When tetragonal MgCu₄ZnGa₂ (P4/mmm) is calculated with r2SCAN meta-GGA, the reflectivity (450 nm) is 65 %, the reflectivity (550 nm) is 61 %, the reflectivity (633 nm) is 57 % and the reflectivity (650 nm) is 55 %.
When hexagonal YScGe (P-62m) is calculated with r2SCAN meta-GGA, the reflectivity (450 nm) is 46 %, the reflectivity (550 nm) is 45 %, the reflectivity (633 nm) is 44 % and the reflectivity (650 nm) is 44 %.
We ran r2SCAN meta-GGA on WFeRuIr (Pmmm) and found that its reflectivity (450 nm) is 63 %, its reflectivity (550 nm) is 64 %, its reflectivity (633 nm) is 64 % and its reflectivity (650 nm) is 64 %.
We ran r2SCAN meta-GGA on orthorhombic Ca₃Ag₄Sn₄ (Immm) and found that its reflectivity (450 nm) is 48 %, its reflectivity (550 nm) is 56 %, its reflectivity (633 nm) is 61 % and its reflectivity (650 nm) is 60 %.
We ran r2SCAN+rVV10 on orthorhombic Bi₃Te (Pmm2) and found that its reflectivity (450 nm) is 88 %, its reflectivity (550 nm) is 87 %, its reflectivity (633 nm) is 89 % and its reflectivity (650 nm) is 90 %.
When ZrTiSbP (P63mc) is calculated with r2SCAN meta-GGA, the reflectivity (450 nm) is 46 %, the reflectivity (550 nm) is 46 %, the reflectivity (633 nm) is 49 % and the reflectivity (650 nm) is 48 %.
When tetragonal V₄WFe (P4/mmm) is calculated with r2SCAN meta-GGA, the reflectivity (450 nm) is 55 %, the reflectivity (550 nm) is 58 %, the reflectivity (633 nm) is 59 % and the reflectivity (650 nm) is 59 %.
When trigonal MgPt₂O₆ (P-31m) is calculated with r2SCAN meta-GGA, the reflectivity (450 nm) is 20 %, the reflectivity (550 nm) is 17 %, the reflectivity (633 nm) is 15 % and the reflectivity (650 nm) is 16 %.
We ran r2SCAN meta-GGA on orthorhombic Sc₃RhZn₂ (Cmmm) and found that its reflectivity (450 nm) is 43 %, its reflectivity (550 nm) is 46 %, its reflectivity (633 nm) is 49 % and its reflectivity (650 nm) is 49 %.
We ran r2SCAN meta-GGA on monoclinic TiNb₂C₂ (C2/c) and found that its reflectivity (450 nm) is 42 %, its reflectivity (550 nm) is 52 %, its reflectivity (633 nm) is 54 % and its reflectivity (650 nm) is 54 %.
When SrZnSi (P63/mmc) is calculated with r2SCAN meta-GGA, the reflectivity (450 nm) is 35 %, the reflectivity (550 nm) is 49 %, the reflectivity (633 nm) is 50 % and the reflectivity (650 nm) is 50 %.
We ran r2SCAN meta-GGA on rhombohedral BaIr₂PdGa₄ (R-3m) and found that its reflectivity (450 nm) is 46 %, its reflectivity (550 nm) is 53 %, its reflectivity (633 nm) is 56 % and its reflectivity (650 nm) is 57 %.
We ran r2SCAN meta-GGA on tetragonal CaCu₉Al₄ (I4/mcm) and found that its reflectivity (450 nm) is 55 %, its reflectivity (550 nm) is 60 %, its reflectivity (633 nm) is 70 % and its reflectivity (650 nm) is 72 %.
We ran r2SCAN+U on hexagonal RbCr₃F₉ (P6/mmm) and found that its reflectivity (450 nm) is 3 %, its reflectivity (550 nm) is 24 %, its reflectivity (633 nm) is 31 % and its reflectivity (650 nm) is 31 %.
We ran r2SCAN meta-GGA on Sr2CaAu (Cmcm) and found that its reflectivity (450 nm) is 59 %, its reflectivity (550 nm) is 68 %, its reflectivity (633 nm) is 68 % and its reflectivity (650 nm) is 68 %.
We ran r2SCAN meta-GGA on cubic YbCo₂ (Fd-3m) and found that its reflectivity (450 nm) is 56 %, its reflectivity (550 nm) is 65 %, its reflectivity (633 nm) is 67 % and its reflectivity (650 nm) is 66 %.